DFT results

When Ca2InTaO6 in P21/c (at 600 K) is calculated with DFT (r2SCAN), the phonon frequency at which cumulative κ_lat reaches 50% of the total is 62 cm⁻¹ and the phonon frequency at which cumulative κ_lat reaches 90% of the total is 255 cm⁻¹.

When monoclinic Cu₂SiS₃ in Cc, no. 9 is calculated with DFT (r2SCAN), the RMS atomic displacement (Cu, a axis, 298 K) is 0.122 Å, the rms displacement u_rms of Cu along [010] at T = 298 K is 0.122 Å, the root mean square atomic displacement (Cu, ∥ c, 298 K) is 0.113 Å, the RMS atomic displacement (Si, a axis, 298 K) is 0.083 Å, the rms displacement u_rms of Si along [010] at T = 298 K is 0.081 Å and the root mean square atomic displacement (Si, ∥ c, 298 K) is 0.082 Å.

We ran DFT (r2SCAN) on In1 P1 S1 Zn1 in R3m, no. 160 (at 300 K) and found that its phonon frequency at which cumulative κ_lat reaches 50% of the total is 43 cm⁻¹ and its phonon frequency at which cumulative κ_lat reaches 90% of the total is 89 cm⁻¹.

We ran DFT (r2SCAN) on α-CuNb₂O₆ and found that its per-axis rms displacement of Cu atoms from equilibrium at 298 K is 0.082 Å, its per-axis rms displacement of Nb atoms from equilibrium at 298 K is 0.064 Å and its per-axis rms displacement of O atoms from equilibrium at 298 K is 0.081 Å.